Computed values

Q: What does r2SCAN+rVV10 give for the reaction C3H7O* → C3H6O + H* at a full inhibitor layer of isopropanol (bound by iPrOH → C3H7O* + ½ H2; 4.0 per nm²) on W(110) (clean surface) (1.48 nm² periodic slab model)?
A: The qB(reacting C, TS) from Bader charge analysis is 0.34 e, the qB(reacting O, TS) from Bader charge analysis is -1.19 e and the qB(reacting H, TS) from Bader charge analysis is -0.18 e.